formula; space group; method; computed band gap [eV]
Mg4Mo3O13; I-42m; GGA-PBE; 3.7
hexagonal IrZr; P6₃/mmc; GGA-PBE; 0.0